Compound & Space group & Case & Functional & Remark & Result \\
\hline
Sc$_4$SiSe$_2$S & Fmmm, orthorhombic & - & OFR2 & - & N(E) within ~0.4 eV of E$_F$ 0.397 states/eV per atom \\
ordered Ta$_{0.625}$Nb$_{0.375}$N & Amm2, orthorhombic & - & DFT-PBEsol & - & N(E) within ~0.4 eV of E$_F$ 0.186 states/eV per atom; VRH shear modulus G 223.8 GPa; E$_{VRH}$ 555.1 GPa; Poisson's ratio (Hill) 0.240; polycrystalline longitudinal elastic wave velocity v$_l$ 7.125 km s⁻¹; polycrystalline transverse sound velocity 4.168 km s⁻¹ \\
Sc4SbS2 & Cmcm & -4.5% biaxial strain in the (001) plane & DFT-r2SCAN & - & N(E) within ~0.4 eV of E$_F$ 0.523 states/eV per atom; strain energy 39.65 meV per atom; mean in-plane stress σ$_∥$ (positive = tensile) -7.076 GPa \\
W$_3$ZrS$_7$Te & P3m1, trigonal & at p = 2 GPa & r2SCAN+D3(BJ) & doubtful: the average over energy may be far from the value at the Fermi level itself, and can even change the other way & N(E) within ~0.4 eV of E$_F$ 0.151 states/eV per atom \\